Calculated properties

[PBEsol] CdHgAs4 in P2221, 2 + 2 superlattice: E_form = 0.01 eV atom⁻¹
[MACE-MPA-0 (machine-learned potential)] YLuO3 in P3m1, 1 + 1 superlattice: E_form = -3.70 eV atom⁻¹
[MS2] Sn₂Ge₂TeSSe₂ in Pm, 2 + 2 superlattice (remark: doubtful: it includes the strain energy of another functional's geometry): E_form = -0.25 eV atom⁻¹
[PBE] CoNi₃Al₈ in C2/m (remark: doubtful: it includes the strain energy of another functional's geometry): E_form = -0.39 eV atom⁻¹
[PBEsol] Y₂HfTiC₈ in Pmmm, 2 + 2 superlattice: E_form = 0.11 eV atom⁻¹
[PBE] ZnCNi₃ in Pm3̄m: E_form = -0.08 eV atom⁻¹
[PBEsol] PdPtSi2 in P21/m, 3 + 3 superlattice: E_form = -0.68 eV atom⁻¹
[r2SCAN] Li4TeSeO6 in P1, 2 + 2 superlattice (remark: doubtful: it includes the strain energy of another functional's geometry): E_form = -1.67 eV atom⁻¹
[WC] InNb₃ in Pm3̄n (remark: doubtful: it includes the strain energy of another functional's geometry): E_form = 0.02 eV atom⁻¹
[SevenNet-l3i5 (machine-learned potential)] Pd₂AgSn in Fm3̄m: E_form = -0.40 eV atom⁻¹
[r2SCAN] NbWAlC in P6₃mc: E_form = -0.33 eV atom⁻¹
[r2SCAN] MnNi3Zn4 in P4/mmm (remark: doubtful: it includes the strain energy of another functional's geometry): E_form = -0.20 eV atom⁻¹
[LDA] FePdNi₂ in P4/mmm (remark: doubtful: it includes the strain energy of another functional's geometry): E_form = 0.00 eV atom⁻¹
[LDA] A15 Nb3Pt in Pm-3n (remark: doubtful: it includes the strain energy of another functional's geometry): E_form = -0.40 eV atom⁻¹
[r2SCAN+rVV10] Li₂Mg₂BiAs in P4mm, 1 + 1 superlattice (remark: doubtful: it includes the strain energy of another functional's geometry): E_form = -0.58 eV atom⁻¹
[SCAN] PdNiGe₂ in Pmn2₁ (remark: doubtful: it includes the strain energy of another functional's geometry): E_form = -0.39 eV atom⁻¹